Within r²SCAN on HSE06 geometries, the N_O–Al_Hf center in monoclinic HfO₂ (charge -1, spin 1/2, on the O site with 3 Hf at a mean 2.08 Å, about C1 symmetry, nucleus: Hf with 6 O at 2.04 to 2.27 Å and 1 N at 2.20 Å, 2.2 Å from the atom with the most spin) (remark: this charge is never the stable one; the isotropic part lacks core polarization) is found to have an isotropic ¹⁷⁷Hf hyperfine coupling a of -26.4 MHz and an axial ¹⁷⁷Hf hyperfine coupling b (A∥ = a + 2b) of -0.78 MHz.